SrThCl₆ in R-3 by PBEsol (remark: doubtful) => hole eff. mass (directional harmonic avg.) 3.619 m_0